First-principles data

CoSi₂ (cobalt disilicide) [Fm3̄m], W interstitial defect (Wᵢ) by r²SCAN (remark: not checked against measurements) -> relative formation energy of W (most stable site = 0) under extreme Co-rich conditions, at which a native defect forms at no energy cost 0.15 eV, relative formation energy of W (most stable site = 0) under extreme Si-rich conditions, at which a native defect forms at no energy cost 0.00 eV, defect formation energy relative to the lowest-energy W site, with chemical potentials halfway between their extremes 0.00 eV
Al₃Ti (titanium trialuminide) [I4/mmm], W atom occupying a Ti lattice site (W_Ti), TiAl3 prototype, Pearson symbol tI8 by RPBE (remark: not checked against measurements) -> relative formation energy of W (most stable site = 0) under extreme Al-rich conditions, at which a native defect forms at no energy cost 0.00 eV, relative formation energy of W (most stable site = 0) under extreme Ti-rich conditions, at which a native defect forms at no energy cost 0.00 eV, defect formation energy relative to the lowest-energy W site, with chemical potentials halfway between their extremes 0.00 eV
CuAl intermetallic [C2/m], W atom occupying a Cu lattice site (W_Cu), Cu 2a site, β = 125° by GGA-PBEsol (remark: not checked against measurements) -> relative formation energy of W (most stable site = 0) under extreme Cu-rich conditions, at which a native defect forms at no energy cost 0.72 eV, relative formation energy of W (most stable site = 0) under extreme Al-rich conditions, at which a native defect forms at no energy cost 0.72 eV, defect formation energy relative to the lowest-energy W site, with chemical potentials halfway between their extremes 0.72 eV
Al3Zr [I4/mmm], W on Zr's site, D023 structure by r²SCAN (remark: not checked against measurements) -> relative formation energy of W (most stable site = 0) under extreme Al-rich conditions, at which a native defect forms at no energy cost 0.00 eV, relative formation energy of W (most stable site = 0) under extreme Zr-rich conditions, at which a native defect forms at no energy cost 1.16 eV, defect formation energy relative to the lowest-energy W site, with chemical potentials halfway between their extremes 0.00 eV
TiSi2 [Fddd], W on Si's site, with a the shortest axis and c the longest by RPBE (remark: not checked against measurements) -> relative formation energy of W (most stable site = 0) under extreme Ti-rich conditions, at which a native defect forms at no energy cost 0.54 eV, relative formation energy of W (most stable site = 0) under extreme Si-rich conditions, at which a native defect forms at no energy cost 5.59 eV, defect formation energy relative to the lowest-energy W site, with chemical potentials halfway between their extremes 3.06 eV
NiSi₂ (nickel disilicide) [Fm3̄m], W atom occupying a Si lattice site (W_Si) by GGA-PBEsol (remark: not checked against measurements; the real crystal may never be dilute in its defects) -> relative formation energy of W (most stable site = 0) under extreme Ni-rich conditions, at which a native defect forms at no energy cost 0.78 eV, relative formation energy of W (most stable site = 0) under extreme Si-rich conditions, at which a native defect forms at no energy cost 2.50 eV, defect formation energy relative to the lowest-energy W site, with chemical potentials halfway between their extremes 1.43 eV
ZrSi₂ (zirconium disilicide) [Cmcm], off-center W on the Si site, Si 4c site with nearest-neighbor Si at 2.39 Å by r²SCAN (remark: not checked against measurements) -> relative formation energy of W (most stable site = 0) under extreme Zr-rich conditions, at which a native defect forms at no energy cost 0.00 eV, relative formation energy of W (most stable site = 0) under extreme Si-rich conditions, at which a native defect forms at no energy cost 3.81 eV, defect formation energy relative to the lowest-energy W site, with chemical potentials halfway between their extremes 1.46 eV
CuAl₂ (copper dialuminide) [I4/mcm], W atom occupying an Al lattice site (W_Al) by RPBE (remark: not checked against measurements) -> relative formation energy of W (most stable site = 0) under extreme Cu-rich conditions, at which a native defect forms at no energy cost 0.00 eV, relative formation energy of W (most stable site = 0) under extreme Al-rich conditions, at which a native defect forms at no energy cost 0.42 eV, defect formation energy relative to the lowest-energy W site, with chemical potentials halfway between their extremes 0.00 eV
Mo₃Si (trimolybdenum silicide) [Pm3̄n], W atom occupying a Mo lattice site (W_Mo) by r²SCAN (remark: not checked against measurements) -> relative formation energy of W (most stable site = 0) under extreme Mo-rich conditions, at which a native defect forms at no energy cost 0.38 eV, relative formation energy of W (most stable site = 0) under extreme Si-rich conditions, at which a native defect forms at no energy cost 0.00 eV, defect formation energy relative to the lowest-energy W site, with chemical potentials halfway between their extremes 0.00 eV